First-principles data

We ran HSE06 on Hf on Al's site next to interstitial H in wurtzite AlN (P63mc) (charge -1, spin 1/2, about C1 symmetry, nucleus: H with 2 Al at 1.80 to 1.81 Å and 1 Hf at 1.86 Å, part of the defect, 1.86 Å from the atom with the most spin) and found that its weakest principal component of the ¹H hyperfine interaction is 2.63 MHz, its intermediate-magnitude principal value of the ¹H hyperfine tensor is -4.98 MHz and its largest-magnitude principal value of the ¹H hyperfine tensor is -6.49 MHz.
We ran r²SCAN+rVV10//rev-vdW-DF2 on the reaction ScI3* + Al* → ScI2* + AlI* on Al/Sc-terminated Al3Sc(111) precovered with 16.4 Al per nm² (in-plane cell area 1.16 nm²) (remark: the same calculation in rev-vdW-DF2 missed its lab check on clean surfaces' barriers; the surface itself rearranges) and found that its change in transition-state energy from the clean surface, with both energies relative to the gas is 0.73 eV.
When the etch reaction MgO(s) + 2 HCl(g) + CH3CN(g) → MgCl2(CH3CN)(g) + H2O(g) of periodic bulk crystal of MgO (Fm-3m) is calculated with RPBE//r²SCAN+rVV10 (remark: only r2SCAN+rVV10 has a lab check's verdict), the overall reaction energy per atom removed is -0.29 eV.
When Os on Si's site in 4H-SiC (P63mc) (4H polytype, charge +2, spin 1, on the quasi-cubic site of Si, about C3v symmetry, nucleus: Si with 4 C at 1.87 to 1.94 Å, 3.16 Å from the atom with the most spin, mean of 9 alike) is calculated with DD-PBE0 on HSE06 geometries (remark: the isotropic part lacks core polarization), the isotropic part of the ²⁹Si hyperfine tensor is -16.8 MHz and the axial component b of the ²⁹Si hyperfine tensor (A∥ = a + 2b) is -2.78 MHz.
We ran PBE0-D3(BJ)/SMD//B3LYP-D4 with no outer waters on the displacement of 4 H2O from [Cu(H2O)6]²⁺(aq) by C4H5NO4²⁻(aq) to form [Cu(C4H5NO4)(H2O)2](aq) (ligand, in any protonation state: L-aspartate) (remark: the same calculation in ωB97M-V/SMD missed its lab check; the method's mean absolute error on like measurements is 10.0 log units) and found that its lg K for complex formation at 25 °C is 23.1.
When an ordered monolayer of the alcohol C4H10O (R-OH → RO* + H*, R = butyl, H* on a surface anion) on clean RuO2(110) surface (coverage 2.55 molecules nm⁻², 1 per surface cell) is calculated with BEEF-vdW on rev-vdW-DF2 geometries (remark: not checked against measurements; r2SCAN+rVV10's magnetism here may be an artefact; without spin, though the layer may be magnetic), the ΔE_rxn per molecule (vs uncoated surface + gas, negative if favourable) is -1.62 eV.
When gaseous V(NMe2)4 (name: tetrakis(dimethylamido)vanadium) is calculated with binary-encounter-Bethe (BEB) theory on G0W0 levels//ωB97X-D3(BJ) (remark: not checked against measurements), the total ionization cross section at an incident electron energy of 50 eV is 38.5 Å², the total ionization cross section at an incident electron energy of 70 eV is 40.6 Å², the total ionization cross section at an incident electron energy of 100 eV is 39.5 Å², the total ionization cross section at an incident electron energy of 200 eV is 31.3 Å², the total ionization cross section at an incident electron energy of 500 eV is 18.4 Å² and the total ionization cross section at an incident electron energy of 1000 eV is 11.2 Å².
When an additional germanium atom in an a-C:H matrix with 36 atomic percent hydrogen (midgap Fermi level) is calculated with r²SCAN+rVV10 on r²SCAN geometries (remark: not checked against measurements; the glass is a bond-switching model; no lower charge was tried), the lowest-energy charge state is 0.00 e.
We ran r2SCAN on an O atom (bonded to 3 Ga; 2.89 Å from the defect) at an O vacancy (charge 0; the missing O was bonded to 1 In and 2 Ga; nearest metals Ga at 1.4 Å, In at 2.0 Å, Ga at 2.7 Å, Ga at 2.9 Å and Ga at 3.3 Å) in amorphous In-Ga-O with In:Ga = 1:5 (remark: such values missed their lab check; a learned potential made the glass) and found that its ¹⁷O quadrupole coupling constant (C_Q) is 5.50 MHz and its η (EFG) is 0.11.
When a single Pt adatom on Ni(111) under 1.5% of biaxial compression is calculated with transition-state theory on r²SCAN+rVV10 with RPBE's prefactor (remark: not checked against measurements; only a scale, as the barrier is under 3 kT), the hopping rate per path in the easiest direction at 250 °C is 1.6e+11 s⁻¹ and the hopping rate per path in the easiest direction at 400 °C is 2.6e+11 s⁻¹.
We ran ωB97X-D3(BJ) on an intermediate of the gas-phase ligand exchange AlH(CH3CH(CH3)O)(CH3) + BH3 → AlH2(CH3CH(CH3)O) + BH2CH3 (singlet, with both the old and the new bonds) and found that its Al–C separation for the bond that undergoes scission in the reaction is 2.16 Å, its Mayer bond order (MBO) of the Al–C bond cleaved during the reaction is 0.43, its B–H separation for the bond that undergoes scission in the reaction is 1.29 Å, its Mayer bond order (MBO) of the B–H bond cleaved during the reaction is 0.52, its r(Al–H) for the bond made in the reaction is 1.73 Å and its aluminum-hydrogen bond order from Mayer analysis for the bond that the reaction forms is 0.43.
We ran r²SCAN+rVV10//rev-vdW-DF2 on Ti(CH3)Cl3 adsorbed on Si-terminated C54-TiSi2(111) precovered with 10.3 Cl per nm² (1.36 nm² cell) (remark: the same calculation in rev-vdW-DF2 missed its lab check on clean surfaces; the surface itself rearranges; the layer rearranges into a lower form than its reference; it may split as it lands; the layer has a lower arrangement that the search missed; may include a further rebuilding of the surface) and found that its adsorption energy E_ads (negative = bound) is -0.44 eV.